Simulation summary

We ran PBEsol on the (11-20) alpha-GaLiO2 surface (5.8 Å slab) and found that its electron affinity χ is 3.5 eV. We ran PBEsol on the (110) face of titanium niobium germanide (TiNbGe4) (space group F222, orthorhombic) (4.3 Å slab) and found that its γ_surf is 1.5 J m-2. When a neutral Te vacancy (V_Te) (site 3 of 3) in Pb4Se2SnTe3 (space group Cm, monoclinic) (supercell of 30 atoms) is calculated with r²SCAN, the mean radial displacement of the defect's first coordination shell (positive outward) is -0.155 Å and the largest host-atom relaxation distance is 0.526 Å. We ran PBEsol on ThSc intermetallic (space group P4/mmm, tetragonal) and found that its K_0 is 58 GPa.